amorphous InGaZnO4 generated with a cooling rate of 3 K/ps, O atom (bonded to 1 In, 1 Ga and 1 Zn; 2.81 Å from the defect) at interstitial H (charge +1; as a hydroxyl; nearest metals Zn at 2.3 Å, Ga at 2.4 Å, Zn at 2.4 Å, In at 2.6 Å and Zn at 2.7 Å); HSE06 on r2SCAN geometries (remark: such values missed their lab check; a learned potential made the glass); ¹⁷O quadrupole coupling constant (C_Q): 4.32 MHz